{"compound": "orthorhombic O6 Pb1 Sn1 Sr2", "space_group": "Pmm2", "method": "LDA", "remark": "doubtful", "density of states within about 0.2 eV of the Fermi energy [states/eV per atom]": 0.018}
{"compound": "hexagonal Lu1 O3 Y1", "space_group": "P63/mmc", "method": "PET-MAD-S 1.6 (machine-learned potential)", "atomic volume [A^3/atom]": 15}
{"compound": "Pb2ZrTiO6", "space_group": "P4/mmm", "system": "started as Cmmm", "method": "LDA", "remark": "doubtful: it includes the strain energy of another functional's geometry", "total-energy difference E − E_P4/mmm [meV atom⁻¹]": -0.01}
{"compound": "LiNbNCl", "space_group": "P-6m2", "method": "GGA-PBE", "density of states within about 0.2 eV of the Fermi energy [states/eV per atom]": 0.537}